stishovite (SiO2); DFT-LDA (remark: doubtful: it includes the strain energy of another functional's geometry); structural energy difference relative to the Ima2 form -9.16 meV per atom
ZrSSe, two-dimensional (2D) nanosheet; GGA-PBEsol; computed energy band gap 0.56 eV
Al4PSb3 (space group Pmm2); MACE-MPA-0+D3(BJ) (machine-learned potential) (remark: without LO-TO splitting); top zone-centre optical mode 386 1/cm
NaBiTi2O6 (space group P4mm); PW91 (remark: doubtful); CBM effective mass 1.05 m_0
AuBiH4 (gold bismuth hydride) (space group Cmmm), 1.5 GPa; DFT-LDA; cell volume per atom 12.1 Å3/atom
ZrTiNbN3 (zirconium titanium niobium nitride) (space group Imm2), under biaxial strain of -2.4% in the (001) plane; CHGNet 0.3.0 (machine-learned potential); E_strain 8.854 meV per atom; mean biaxial stress (tension positive) -5.723 GPa
A-La2O3, (0001) in-plane biaxial strain of +2.25%, no out-of-plane cell relaxation; PET-OMAD-S (machine-learned potential) (remark: doubtful: it relaxed to a cell whose proportions differ from the given one's by over 8%); E_strain 17.91 meV per atom; mean biaxial stress (tension positive) 6.822 GPa
CdHgSe2 (cadmium mercury selenide) (space group P-4m2), under biaxial strain of -1.5% in the (001) plane; PET-OMat-S (machine-learned potential) (remark: without LO-TO splitting); top zone-centre optical mode 166 1/cm